Computed values

HSE06 run on cubic Sc2Lu2C3 (I213, No. 199) finished: calculated E_gap = 1.09 eV
HSE06 run on monoclinic Tl4GeS3 (P21/m, No. 11) finished: calculated E_gap = 0.94 eV
r2SCAN run on Sc9Zr4Re23 (P31m) finished: calculated E_gap = 0.00 eV
HSE06 run on CaGaTaO5 (C2/c) finished: calculated E_gap = 5.35 eV
PBEsol run on rhombohedral Re5W3Zr4 (R-3m, No. 166) finished: calculated E_gap = 0.00 eV
r²SCAN+rVV10 run on triclinic Cs4AsSe4 (P-1, No. 2) finished: calculated E_gap = 2.03 eV
r2SCAN run on triclinic Al4LaC3N (P-1, No. 2) finished: calculated E_gap = 0.64 eV
PBEsol run on monoclinic MnCaF4 (P21/c, No. 14) finished: calculated E_gap = 2.73 eV
an optimally tuned hybrid with spin-orbit coupling run on cubic perovskite ZrBaO3 finished: calculated E_gap = 5.28 eV; vs measured: band gap 5.3 eV (cubic perovskite)
HSE06 run on triclinic Hf5Mg2O12 (P1, No. 1) finished: calculated E_gap = 6.12 eV
r2SCAN run on monoclinic W3Al2N6 (Cm, No. 8) finished: calculated E_gap = 1.04 eV
r2SCAN run on orthorhombic AlLaCaSi (Amm2, No. 38) finished: calculated E_gap = 0.00 eV